Simulation summary

Within r2SCAN+rVV10, the point defect Sc_Hf (site 2 of 2) in Sr3CaHf4O12 [Pm] (1 in 8) (remark: doubtful: it includes the strain energy of another functional's geometry) is found to have a substitution energy of 3.18 eV. Within PBEsol, In substituting for Ga in Ca5GaGe2 [I4/mcm] (1 in 4) is found to have a substitution energy of -0.22 eV. Within PET-OMAD-S (machine-learned potential), the point defect I_Se (site 2 of 3) in Pb7S4Se3 [P1] (1 in 6) is found to have a substitution energy of 0.75 eV. Within HSE06, Au substituting for Al in Ti3AlC2 [P63/mmc] (1 in 8) (remark: doubtful: it includes the strain energy of another functional's geometry) is found to have a substitution energy of 0.33 eV. The point defect Ga_B in Tl3BO3 [P63/m] (1 in 4) was studied in MACE-MPA-0 (machine-learned potential), where its substitution energy equals 2.51 eV. Within r2SCAN, the point defect Ti_In in InAl4P2As3 [I-4m2] (1 in 5) is found to have a substitution energy of -0.18 eV. The point defect Br_S in alpha-SnS (1 in 16) was studied in r2SCAN+SOC (remark: doubtful: it includes the strain energy of another functional's geometry), where its substitution energy equals 0.65 eV. Within r2SCAN, Sc substituting for Hf (site 4 of 4) in Hf7TiC8 [C2/m] (1 in 14) (remark: doubtful) is found to have a substitution energy of 1.10 eV.